First-principles data

Cu2GaGe3 (P-4m2) by HSE (remark: without LO-TO splitting) => highest phonon wavenumber at q = 0 (without LO–TO splitting) 207 cm^-1
Mg2Zn2S3Te (R3m), biaxial ε_∥ = +1.5%, (0001) plane by BLYP (remark: without LO-TO splitting) => highest phonon wavenumber at q = 0 (without LO–TO splitting) 367 cm^-1
Ni2Ru3 (R-3m), at the lattice parameters of Ni2Cu3 by rev-vdW-DF2 => theoretical energy gap 0.00 eV
Mg5SSe4 (Immm), +3.6% uniaxial strain along [010] by r²SCAN => d_max from Se to its first coordination shell 2.806 Å, mean transverse normal strain -0.759 %
ScRhPt2 (P4/mmm), -1% strain applied along the [100] axis by GGA-PBEsol => lowest q = 0 optical phonon frequency ν_opt (minus sign if imaginary) 122.2 cm^-1
Co2NiGe2 (R3m), +0.8% strain applied along the [11-20] axis by GGA-PBEsol => lowest q = 0 optical phonon frequency ν_opt (minus sign if imaginary) 134.1 cm^-1
RuIrAu2 (I-4m2) by HSE12s => lowest q = 0 optical phonon frequency ν_opt (minus sign if imaginary) 123.5 cm^-1
Cu3AsS4 (P-43m), (111) biaxial strain, ε_∥ = +3%, ε_⊥ = 0 by GGA-PBEsol => theoretical energy gap 0.00 eV [measured: unstrained Cu3AsS4 (phase not stated): band gap = 1.24 eV (298 K)]
Sn3SSe2Te3 (P3m1) by rev-vdW-DF2 (remark: without LO-TO splitting) => highest phonon wavenumber at q = 0 (without LO–TO splitting) 214 cm^-1
Sc2InYN4 (Cm) by GGA-PBEsol => m_e* 0.41 m_e
TaNbMoNi (F-43m), on the lattice of TaNbMoRh by GGA-PBEsol => density of states N(E) averaged over approximately E_F ± 0.2 eV 1.167 states/eV per atom, avg. Fermi velocity v_F 3.062 10⁵ m/s, largest on-site spin moment 0.000 μB, Drude plasma energy ħω_p averaged over directions 5.377 eV, direction-averaged ρλ 6.677 10⁻¹⁶ Ω m²
1T-PdSe2, +2% strain applied along the [0001] axis by rev-vdW-DF2 => density of states N(E) averaged over approximately E_F ± 0.2 eV 0.424 states/eV per atom, avg. Fermi velocity v_F 5.129 10⁵ m/s, strain energy per atom 1.114 meV per atom, axial stress under uniaxial loading (tensile positive) 0.833 GPa